When HfNiSi in F-43m is calculated with SCAN, the lowest optical phonon at the zone centre (negative if imaginary) is 242.2 cm⁻¹.
We ran DFT-r2SCAN on hexagonal zinc telluride in P63mc (under uniaxial strain of -2% in the [0001] direction) and found that its energy relative to the unstrained cell is 3.750 meV/atom and its uniaxial stress, positive in tension is -1.878 GPa.
We ran DFT (LDA) on trigonal MnCdTe2 in P-3m1 (under uniaxial strain of -3% in the [0001] direction) (remark: doubtful) and found that its density of states within about 0.2 eV of the Fermi level is 0.756 states/eV per atom.
When trigonal ScInN2 in P3m1 is calculated with PET-MAD-S 1.6 (machine-learned potential), the volume is 15.0 Å³ per atom.